With r²SCAN+rVV10, we obtain for XeF2 on unpassivated GaN(10-10) (molecular adsorption, coverage 1.01 nm⁻²) (remark: at best metastable, as a reacted form is lower in r2SCAN+rVV10) a deformation energy of the substrate of 0.14 eV, an adsorbate deformation energy of 0.30 eV, an adsorbate-surface interaction energy relative to the deformed fragments of -1.50 eV, a ΔEc,nl on adsorption (nonlocal dispersion term) of -0.25 eV, a ΔZPE_ads of 0.00 eV and a maximum harmonic frequency of the adsorbate of 489 cm^-1.